DFT results

Task: estimate the RPBE ΔSCF on r2SCAN+rVV10 geometries result for a surface Mo atom (bonded to 10 Mo, and to Cl of the adsorbate; level with the adsorbate-free surface's top heavy atom; one of 7 alike) beside reacted Si2Cl6 (split into 2 × ClSi (on Mo) and 4 × Cl (on Mo)) on bare Mo(110) slab (coverage 0.89 per nm²) (remark: its lab check passed, but had no case like this; other products may be lower).
Answer: Fermi-referenced Mo 3d5/2 XPS binding energy calibrated to a single measured peak 227.72 eV and Mo 3d5/2 core-level shift with respect to the substrate line -0.18 eV